Q: What does r2SCAN meta-GGA give for anhydrite III (calcium sulphate) (space group P6222)?
A: The shear modulus G is 37 GPa and the E-modulus is 94 GPa.
Experiment gives CaSO4 (anhydrite, Cmcm) a shear modulus of 34 GPa and a Young's modulus of 79 GPa.

Q: What does r2SCAN meta-GGA give for CaZn5 (space group P6/mmm)?
A: The shear modulus G is 48 GPa and the E-modulus is 118 GPa.

Q: What does r2SCAN meta-GGA give for paralstonite barium calcium carbonate?
A: The shear modulus G is 28 GPa and the E-modulus is 74 GPa.

Q: What does r²SCAN+rVV10 give for LaAl4 (space group I4/mmm)?
A: The shear modulus G is 31 GPa and the E-modulus is 82 GPa.

Task: estimate the DFT (PBEsol) result for β-zirconium monosilicide.
Answer: shear modulus G 99 GPa and E-modulus 245 GPa

Task: estimate the r2SCAN meta-GGA result for W2Si (space group I4/mcm).
Answer: shear modulus G 147 GPa and E-modulus 378 GPa

Q: What does r2SCAN meta-GGA give for TaW31 (space group Fm-3m)?
A: The shear modulus G is 159 GPa and the E-modulus is 409 GPa.

Task: estimate the r2SCAN meta-GGA result for Sc2TiO5 (space group Pnma).
Answer: shear modulus G 70 GPa and E-modulus 182 GPa

Task: estimate the r2SCAN meta-GGA result for Li3Ca2 (space group R-3m).
Answer: shear modulus G 5 GPa and E-modulus 14 GPa

Q: What does r²SCAN+rVV10 give for CsYZnSe3 (space group Cmcm)?
A: The shear modulus G is 19 GPa and the E-modulus is 47 GPa.

Task: estimate the r2SCAN meta-GGA result for Y2HgTl (space group Fm-3m).
Answer: shear modulus G 26 GPa and E-modulus 69 GPa

Q: What does r2SCAN meta-GGA give for Ir6ZnGa5 (space group Immm)?
A: The shear modulus G is 97 GPa and the E-modulus is 256 GPa.

Q: What does r2SCAN meta-GGA give for Ca2AuSi2 (space group C2/m)?
A: The shear modulus G is 34 GPa and the E-modulus is 81 GPa.

Task: estimate the r2SCAN meta-GGA result for Mo2Ga2C (space group P63/mmc).
Answer: shear modulus G 94 GPa and E-modulus 237 GPa

Task: estimate the r2SCAN meta-GGA result for Cu2GeTe2S (space group Imm2).
Answer: shear modulus G 26 GPa and E-modulus 69 GPa

Task: estimate the r2SCAN meta-GGA result for yttrium disilicide (YSi2) (space group I4/mmm).
Answer: shear modulus G 36 GPa and E-modulus 94 GPa

Q: What does r2SCAN meta-GGA give for ordered ZnTe0.8Se0.2 (space group P3m1)?
A: The shear modulus G is 25 GPa and the E-modulus is 65 GPa.

Task: estimate the r2SCAN meta-GGA result for SrZr(BO3)2 (space group R-3).
Answer: shear modulus G 48 GPa and E-modulus 127 GPa

Task: estimate the r²SCAN+rVV10 result for SrLa5Te8 (space group I-4).
Answer: shear modulus G 27 GPa and E-modulus 69 GPa

Task: estimate the r²SCAN+rVV10 result for Hg3TeSe2 (space group Cc).
Answer: shear modulus G 13 GPa and E-modulus 35 GPa

Task: estimate the r2SCAN meta-GGA result for Hf3GaN (space group Cmcm).
Answer: shear modulus G 105 GPa and E-modulus 261 GPa

Task: estimate the r2SCAN meta-GGA result for Er3Cu4Si4 (space group Immm).
Answer: shear modulus G 87 GPa and E-modulus 210 GPa

Task: estimate the r²SCAN+rVV10 result for Al2Se2S (space group Cc).
Answer: shear modulus G 25 GPa and E-modulus 61 GPa

Q: What does r²SCAN+rVV10 give for Pd20Sb7 (space group R-3)?
A: The shear modulus G is 33 GPa and the E-modulus is 92 GPa.